First-principles data

- trigonal Nb3Ta3C2B4 in P-3m1, no. 164, P_C center, on 1 of 6 sublattice sites: r2SCAN mean density of states in a window of roughly ±0.4 eV centred on EF 0.280 states/eV per atom
- WSiC2 in P3m1, Cr substituting for W (site 1 of 2), 1 in 8: PBEsol mean density of states in a window of roughly ±0.4 eV centred on EF 0.346 states/eV per atom, electron spin polarization in an energy window around EF 3.42 %, total magnetic moment per cell 1.256 Bohr magnetons, highest spin moment of any atom 0.957 Bohr magnetons
- tetragonal ZrCu2MgC2 in P4/mmm, no. 123: PBE mean density of states in a window of roughly ±0.4 eV centred on EF 0.477 states/eV per atom, modulus of rigidity (Hill average) 67.29 GPa, Hill-averaged Young's modulus 173.7 GPa, elastic stiffness c11 260.8 GPa, elastic stiffness c12 62.75 GPa, elastic stiffness c13 61.49 GPa
- B1 niobium carbide, C_i[0] center, simulation box of 32 atoms: PBE mean density of states in a window of roughly ±0.4 eV centred on EF 0.350 states/eV per atom
- YCI, Cl_C center in a sheet, with 12.5% chlorine: PBEsol mean density of states in a window of roughly ±0.4 eV centred on EF 0.278 states/eV per atom
- trigonal Al3Pt2 in P-3m1, no. 164, V_Al[0] center (6-fold site), simulation box of 45 atoms: r2SCAN mean density of states in a window of roughly ±0.4 eV centred on EF 0.207 states/eV per atom
- PtPdSi2 in Pmn21: LDA mean density of states in a window of roughly ±0.4 eV centred on EF 0.255 states/eV per atom
- rhombohedral AlCu2Ag2 in R3m, no. 160, Si_Al center, with 25% silicon: PBEsol mean density of states in a window of roughly ±0.4 eV centred on EF 0.289 states/eV per atom